We ran r²SCAN on YHf₂Ga₄ intermetallic (#139) and found that its unscreened plasma energy of the conduction electrons is 4.16 eV, its unscreened plasma energy (minimum over polarisation directions) is 3.61 eV, its lowest plasmon excitation energy is 14.85 eV, its αs (opaque sample) is 46 %, its luminous transmittance T_lum for a 10 nm thin film is 27 % and its spectral extent of optical hyperbolicity is 0.00 eV.